Simulation summary

Formula & Symmetry & Case & Theory & Remark & Highest phonon wavenumber at q = 0 (without LO–TO splitting) [1/cm] \\
\hline
rhombohedral Au1 Cl1 Rb2 & R-3m, #166 & - & DFT (r2SCAN) & without LO-TO splitting & 121 \\
orthorhombic Ru1 Si2 Zr2 & Immm, #71 & ε_[001] = +0.5%, uniaxial & hybrid DFT (HSE06) & without LO-TO splitting & 442 \\
rhombohedral ordered GeS0.2Se0.4Te0.4 & R3m, #160 & - & DFT (r2SCAN) & without LO-TO splitting & 243 \\
Sc2SeTe2 & R-3m & - & r2SCAN+rVV10 & without LO-TO splitting & 271 \\